Simulation summary

formula, symmetry, system, method, median heat-carrier speed in the most thermally conductive direction [km/s], "median phonon lifetime (heat-carrying modes, κ_max direction) [ps]"
CuPtPS2, "Cmc21, orthorhombic", at 300 K, DFT-r2SCAN, 2.4, 40